DFT results

| Formula | Case | Theory | Remark | Result |
|---|---|---|---|---|
| SiCl4 adsorption complex on clean Nb(110) | coverage 0.81 per nm², reacted: split into SiCl (on Nb) and 3 × Cl (on Nb), 3 Si-Cl bonds opened | vdW-DF2 | the same calculation in r2SCAN+rVV10 missed its lab check; other products may be lower | reactive adsorption energy from the gas (negative if exothermic) -5.62 eV |
| glassy InGaZnO4 | Ga atom (bonded to 5 O; 3.75 Å from the defect) at interstitial H (charge -1; as H on metal; nearest metals Ga at 1.6 Å, In at 2.1 Å, In at 2.7 Å, Zn at 3.3 Å and In at 3.4 Å) | DFT (r2SCAN) | not checked against measurements; a learned potential made the glass; usually not the lowest form at this charge; without the cell's charged background, about 0.2 eV higher per unit of positive charge; with the core hole its sign may differ | initial-state chemical shift of the Ga 1s binding energy from its mean in the defect-free film 0.24 eV; defect-induced initial-state shift in the Ga 1s binding energy of the same atom 0.05 eV |